transition-state theory on r2SCAN+rVV10 (no better than guessing on published processes) predicts that the initial uptake of tricarbonyl(trimethylenemethane)ruthenium after the inhibitor benzaldehyde (100 Pa; a layer with a one-molecule gap in each cell wherever it stays) on bare Ru(0001) versus amorphous SiO2 with 4.1 OH per nm² (precursor at 10 Pa) (remark: this method missed its lab check on sticking probabilities; first steps on ideal surfaces, not a film's selectivity; one patch of a glass that a learned potential made; the reference surface relaxed to a lower form; the slab has a lower form; this approach missed its lab check on selectivity; uptake on Ru(0001) may be too high) has a log10 of the uptake rate on Ru(0001) over that on SiO2 (150 °C) of 6.8.